•As≡Ga3 center near the interface of HfO<sub>2</sub> on GaAs(110), 1.2 Å into the GaAs from interface 2, the lower (110) face of GaAs against HfO2, total charge +1, reaction: As-H + H in a bond of the channel → bare As + H2 / HISS (remark: one path at one site in one model; the bonds that change differ from those named; the H2 is bound to the site; a lower spin state wasn't relaxed; not checked against measurements) / energy of the initial state relative to the neutral dangling bond alone, H2 in the gas and a hole at the valence edge of GaAs -1.55 eV